DFT results

VS2 in P42/mnm by PBEsol -> E_f -0.85 eV atom⁻¹
monoclinic SnGeBi2Sb2S8 in P2 by MACE-MPA-0 (machine-learned potential) -> E_f -0.22 eV atom⁻¹
cubic Sm2Mn2O7 in Fd-3m by PBE+U -> E_f -2.82 eV atom⁻¹
orthorhombic Na6GeTe in Pmmm by PET-OMAD-S (machine-learned potential) -> E_f -0.24 eV atom⁻¹
orthorhombic TbCr2As2 in Pmmn by PBE -> E_f -0.35 eV atom⁻¹
trigonal Al2GaSb2As in P3m1 by PET-OMat-S (machine-learned potential) -> E_f -0.19 eV atom⁻¹
monoclinic Sc4YAlN6 in C2/m by r2SCAN -> E_f -1.91 eV atom⁻¹
thiospinel CuTi2S4 by LDA -> E_f -1.40 eV atom⁻¹